DFT results

[DFT-r2SCAN] amorphous InGaZnO4 quenched at 270 K/ps, In atom (with a share of the trapped electrons; neighbours O at 2.15, 2.20, 2.20, 2.21 and 2.56 Å; nearest metal In at 2.80 Å; 4.25 Å from the defect) at interstitial H (charge -1; as a hydroxyl; nearest metals Ga at 2.3 Å, Ga at 2.8 Å, In at 3.3 Å, In at 3.3 Å and In at 3.6 Å) (remark: a learned potential made the glass; metals trap two of the electrons, and in HSE06 such forms are almost never as stable as charge +1): change in s-orbital occupation in the atomic sphere relative to the same atom in the defect-free structure = 0.09